Simulation summary

When tetragonal ordered Hf₀.₅Zr₀.₅GeAs (P4mm, tetragonal) is calculated with HSE12s, the V/N is 18.5 Å^3/atom.